The reaction Ru(tmm)(CO)3 → C7H5O3Ru* + H* (by C-H scission; Ru(tmm)(CO)3 = tricarbonyl(trimethylenemethane)ruthenium) on Cu$_2$O(100) with 5.6 bridging OH/nm² (model of native copper oxide) (1.43 nm² cell, gas at 10 Pa) was studied in transition-state theory on rev-vdW-DF2//r2SCAN+rVV10 (remark: this method missed its lab check on sticking probabilities; a lower path may exist; with estimated vibrations), where its log10 of the rate constant of the reaction from the adsorbed state in s⁻¹ (250 °C) equals -1.6. Within transition-state theory on HSE06-D3(BJ)//r2SCAN+rVV10, the reaction Ru(acac)2(CO)2 → Ru(acac)(CO)2* + acac* (Ru(acac)2(CO)2 = bis(acetylacetonato)dicarbonylruthenium) on amorphous Ta2O5 with 4.7 OH per nm² (1.27 nm² cell, gas at 10 Pa) (remark: r2SCAN+rVV10 missed its lab check on sticking probabilities; crowded by its periodic images; from a constrained structure, not a true saddle; one patch of a glass that a learned potential made; the slab has a lower form; with estimated vibrations) is found to have a log10 of the rate constant of the reaction from the adsorbed state in s⁻¹ (250 °C) of -3.5. The reaction Hf(NMe2)4 → Hf(NMe2)3* + NMe2* (Hf(NMe2)4 = tetrakis(dimethylamido)hafnium) at a full inhibitor layer of methanethiol (bound by MeSH → CH3S* + ½ H2; 8.1 per nm²), less one molecule per cell, on bare W(110) (1.48 nm² cell, gas at 10 Pa) was studied in transition-state theory on optB88-vdW//r2SCAN+rVV10 (remark: not checked against measurements; a higher saddle may lie on the way; an unconfirmed saddle; the inhibitors move aside, over an unknown barrier; the reference layer relaxed to a lower form; with estimated vibrations), where its log10 of the rate constant of the reaction from the adsorbed state in s⁻¹ (250 °C) equals -27.4. Within transition-state theory on HSE06-D3(BJ)//r2SCAN+rVV10, the reaction HfCl4 → HfCl3* + Cl* at a full inhibitor layer of butylphosphonic acid (bound by BuPO3H2 + OH* → PC4H10O3* + H2O; 3.3 per nm²), less one molecule per cell, on amorphous HfO2 with 6.7 OH per nm² (1.19 nm² cell, gas at 10 Pa) (remark: not checked against measurements; an unconfirmed saddle; one patch of a glass that a learned potential made; with estimated vibrations) is found to have a log10 of the rate constant of the reaction from the adsorbed state in s⁻¹ (250 °C) of 10.9.